First-principles data

Formula  System  Method  Remark  Result
amorphous Si3N4 with 4.3 NH2 and 4.3 NH per nm²  reaction N-H* + Hf(MeCp)2Me(OMe) → N-Hf(MeCp)2Me* + MeOH (Hf(MeCp)2Me(OMe) = methoxo(methyl)bis(methylcyclopentadienyl)hafnium) at a full inhibitor layer of acetic acid (bound by AcOH + NH2* → C2H3O2* + NH3; 4.3 per nm²), less one molecule per cell,, 1.16 nm² cell, gas at 10 Pa  transition-state theory on optB88-vdW//r²SCAN+rVV10  not checked against measurements; a spectator ligand has slipped on or left its metal; its edge-sharing tetrahedra may be unusually reactive; one patch of a glass that a learned potential made; the slab has a lower form; with estimated vibrations  log10 of the forward rate constant from the adsorbed state (s⁻¹) at 250 °C -13.3
clean W(110)  reaction HfCp(NMe2)3 → Hf(C5H5)(NMe2)2* + NMe2* (HfCp(NMe2)3 = (cyclopentadienyl)tris(dimethylamido)hafnium) at a full inhibitor layer of pyrrole (bound by pyrrole → C4H4N* + ½ H2; 4.7 per nm²), lateral cell area 1.48 nm², under 10 Pa of gas  transition-state theory on rev-vdW-DF2//r²SCAN+rVV10  not checked against measurements; a structure isn't fully relaxed; from a constrained structure, not a true saddle; with estimated vibrations  log10 of the forward rate constant from the adsorbed state (s⁻¹) at 250 °C -42.8
a-SiO₂ (4.1 OH/nm²)  reaction O-H* + Ru(cymene)(chd) → O-Ru(chd)(cymene·H)* (Ru(cymene)(chd) = (1,3-cyclohexadiene)(p-cymene)ruthenium) at a full inhibitor layer of bis(dimethylamino)dimethylsilane (bound by SiMe2(NMe2)2 + H* → SiC4H12N* + C2H7N; 2.1 per nm²), lateral cell area 1.45 nm², under 10 Pa of gas  transition-state theory on optB88-vdW//r²SCAN+rVV10  not checked against measurements; from a constrained structure, not a true saddle; one patch of a glass that a learned potential made; the slab has a lower form; with estimated vibrations  log10 of the forward rate constant from the adsorbed state (s⁻¹) at 250 °C -7.4
amorphous HfO2 with 6.7 OH per nm²  reaction MoCl5 → MoCl4* + Cl* at a full inhibitor layer of aniline (bound by aniline + OH* → C6H6N* + H2O; 4.2 per nm²), 1.19 nm² cell, gas at 10 Pa  transition-state theory on rev-vdW-DF2//r²SCAN+rVV10  not checked against measurements; an unconfirmed saddle; one patch of a glass that a learned potential made; the adsorbed precursor is ionized, so this holds only at about one per cell; with estimated vibrations  log10 of the forward rate constant from the adsorbed state (s⁻¹) at 400 °C -4.7